Compound  Symmetry  System  Functional  Remark  Result
alpha-V2O5  Pmmn  O vacancy, site 4e at 0.25 0.1 0.49  DD-RSH-CAM  further charges may be stable  luminescence band width at room temperature for capture of a hole by the defect with charge +1 0.74 eV
La2Pt4In3Ge  P-4m2  -  DFT (r2SCAN)  -  EFG asymmetry (La) 0.86
Rb6Co3Cl14  P1  -  r2SCAN+U+rVV10  -  magnetic polarization J 0.085 T
Y2IrPd3Ga4  P-4m2  -  DFT (r2SCAN)  -  EFG tensor eigenvalue V_zz for Ir 3.55 ×10²¹ V/m²; EFG asymmetry (Ir) 0.00; magnitude of C_Q(Ir) 70.0 MHz; highest nuclear quadrupole resonance frequency of iridium 35.0 MHz
CeTcIrSi2  I-4m2  193Ir Mössbauer spectroscopy  DFT (r2SCAN)  -  iridium quadrupole splitting Δ 2.56 mm/s; EFG tensor eigenvalue V_zz for Ir 16.6 ×10²¹ V/m²; EFG asymmetry (Ir) 0.00
Ra2EuBiO6  R-3  -  DFT (r2SCAN)  -  minimum Bi–O interatomic distance 2.11 Å; minimum Eu–O interatomic distance 2.28 Å; minimum Ra–O interatomic distance 2.99 Å
BaNi2N4  Cmmm  -  DFT (r2SCAN)  -  daylight transmittance of a 10 nm film 46 %
CaAu2F8  P4/mcc  197Au Mössbauer spectroscopy  DFT (r2SCAN)  -  gold quadrupole splitting Δ -2.31 mm/s; EFG tensor eigenvalue V_zz for Au -21.7 ×10²¹ V/m²; EFG asymmetry (Au) 0.13
Ca5Au3  P63/mcm  197Au Mössbauer spectroscopy  DFT (r2SCAN)  -  gold quadrupole splitting Δ 0.82 mm/s; EFG tensor eigenvalue V_zz for Au 7.71 ×10²¹ V/m²; EFG asymmetry (Au) 0.19
rhombohedral perovskite lanthanum aluminate  -  magnesium at the aluminum position next to magnesium at the aluminum position  hybrid DFT (HSE06)  a level of Mg_Al–Mg_Al may be missing  metastable trap level E_t − E_v (1-/2-) 0.54 eV; metastable trap depth E_c − E_t (1-/2-) 4.92 eV
ZrP2O7  Pa-3  holes  r2SCAN+SOC  The holes are so heavy that they may hop rather than move in bands, which the calculation assumes  peak τ-scaled power factor σS²/τ at room temperature 9.6 ×10¹⁰ W/(m K² s); peak τ-scaled power factor σS²/τ at 600 K 9.2 ×10¹⁰ W/(m K² s); peak τ-scaled power factor σS²/τ at 900 K 9.8 ×10¹⁰ W/(m K² s)
LaCeCu2O2Te2  Pm  -  DFT (r2SCAN)  -  minimum Ce–O interatomic distance 2.35 Å; minimum La–O interatomic distance 2.40 Å; minimum Cu–Te interatomic distance 2.62 Å
Si/a-SrO interface  -  -  DFT (r2SCAN)  a learned potential made the glass; this method failed its lab check  volumetric mass density of the gate dielectric 4.264 g/cc; insulator ε_∞ 3.365
PbAu3O6  C2/m  -  hybrid DFT (HSE06)  -  computed minimum vertical gap between the valence and conduction bands 1.02 eV
La2Pd15Au2  R-3m  -  DFT (r2SCAN)  -  EFG tensor eigenvalue V_zz for Au 10.4 ×10²¹ V/m²; EFG asymmetry (Au) 0.00
Ta2MnNi9  P4/mmm  -  r2SCAN+SOC  -  orbital magnetic moment of manganese with spins along c 0.017 μ_B; m_orb(Mn) for M ∥ a 0.016 μ_B